Computed values

- KAgNi2F6 (space group P4/mmm): r2SCAN+U ΔE_f -2.3 eV atom⁻¹
- In2SnSe (space group I-42d): HSE06 hybrid DFT ΔE_f -0.3 eV atom⁻¹
- tetragonal LiYAsH (space group No. 129): r2SCAN+rVV10 ΔE_f -1.1 eV atom⁻¹
- hexagonal Ti3ZnC2 (space group No. 194): r2SCAN meta-GGA ΔE_f -0.8 eV atom⁻¹
- orthorhombic Sc4TeS3 (space group No. 65), nonmagnetic calculation: r2SCAN meta-GGA ΔE_f -1.9 eV atom⁻¹
- monoclinic Cs2Cu(SO4)2·6H2O (space group No. 14): r2SCAN+U+rVV10 ΔE_f -1.4 eV atom⁻¹
- TiCrIr2B2 (space group P-62m): r2SCAN meta-GGA ΔE_f -0.7 eV atom⁻¹
- trigonal MgZnSeS (space group No. 156): r2SCAN+rVV10 ΔE_f -1.2 eV atom⁻¹
- tetragonal MnCuAl2 (space group No. 123), nonmagnetic calculation: r2SCAN meta-GGA ΔE_f -0.1 eV atom⁻¹
- orthorhombic Cs2HgSe2 (space group No. 55): r2SCAN+rVV10 ΔE_f -1.0 eV atom⁻¹
- monoclinic Sn2OF5 (space group No. 12): r2SCAN meta-GGA ΔE_f -2.5 eV atom⁻¹
- MgTi5Ga3 (space group P63/mcm): r2SCAN meta-GGA ΔE_f -0.4 eV atom⁻¹
- orthorhombic LiMo2O4 (space group No. 44): HSE06 hybrid DFT ΔE_f -1.9 eV atom⁻¹
- monoclinic SrSiN2 (space group No. 14): r2SCAN meta-GGA ΔE_f -1.4 eV atom⁻¹
- monoclinic SrCa(O2)2 (space group No. 5): r2SCAN meta-GGA ΔE_f -2.1 eV atom⁻¹
- half-Heusler TiCoSb (space group F-43m): r2SCAN meta-GGA ΔE_f -0.7 eV atom⁻¹